Simulation summary

crystal & space group & case & functional & largest lasting moment of a d shell in the paramagnet [μB] & largest instantaneous moment of a d shell [μB] \\
\hline
cubic NbMnFeAl & F$\bar{4}$3m, no. 216 & (110) face, thickness t = 6.2 Å & PBEsol+DMFT & 2.716 & 3.082 \\